First-principles data

Calculations on chalcopyrite zinc silicon diphosphide [#122] with r²SCAN0 yield a computed least direct gap of 2.78 eV. When it is measured, the smallest direct gap is 2.96 eV (chalcopyrite, 298 K, at Gamma).